Computed values

According to rev-vdW-DF2//r2SCAN+rVV10, the etch step (*N)2(*NH)SiF + HF(g) + H2O(g) → (*N)2SiF2···*NH2 + H2O(g) (HF adding across the Si-N back bond (to *NH), with H2O as the proton's relay) on F/NH-terminated a-Si₃N₄ (4.3 F/nm², 4.3 NH/nm²) (at the Si that starts bonded to F at 1.59, N at 1.69, N at 1.80 and N at 1.84 Å, 1.16 nm² cell) (remark: not checked against measurements; one patch of a glass that a learned potential made; one site of one small amorphous model; the surface is metastable, as it has a lower form) has an E_coads (both molecules before reaction, negative when bound) of -1.26 eV.